P substituting for S (site 5 of 6) in Mo2SnS6 (space group P3m1) (1 in 24) was studied in r²SCAN+D3(BJ)+SOC, where its calculated energy of the lowest unoccupied state relative to the highest occupied state equals 0.000 eV.